Calculated properties

interstitial H at the Σ5 (210)[001] symmetric tilt grain boundary in CsCl-type RuAl, 0.84 solute atoms per nm² / GGA-PBEsol (remark: not checked against measurements) / segregation energy at the most favourable site relative to the corresponding bulk RuAl site, negative if bound -0.46 eV